Sr2Au2Bi intermetallic, film, in (110) orientation,, about 14 Å thick (on the ordered crystal's own axes), with Ba for the outermost Sr by HISS -> average DOS within approximately ±0.2 eV of the Fermi level 0.264 states/eV per atom
rhombohedral Ga2In2PSb3 (11-20) surface in #166, 4.0 Å film by r²SCAN+SOC -> average DOS within approximately ±0.2 eV of the Fermi level 0.186 states/eV per atom
monoclinic MoS2Se2Ta in #10, two-dimensional crystal, 3 layers by r²SCAN+D3(BJ) -> average DOS within approximately ±0.2 eV of the Fermi level 0.475 states/eV per atom
PdGa3 in Cmcm, (100) surface, 8.5 Å film by MS1 -> average DOS within approximately ±0.2 eV of the Fermi level 0.279 states/eV per atom